1. amorphous silicon aluminum zirconium oxynitride (Si₀.₄₃Al₀.₃₄Zr₀.₂₃O₁.₅₄₄N₀.₁₉₁): r2SCAN+rVV10 (remark: a learned potential made the glass) dens. 3.383 g/cm³, E 112.368 GPa, average cation CN 4.590, average bond distance 1.844 Å, energy of formation from the elements -2.945 eV atom⁻¹
2. amorphous boron-carbon-nitrogen-hydrogen (49 at.% B, 24 at.% C, 10 at.% N and 17 at.% H, density 2.634 g/cm³): r2SCAN+rVV10 (remark: a learned potential made the glass; the glass is under strong stress) electronic contribution to the dielectric constant 11.5, relative permittivity εr (static) 17.7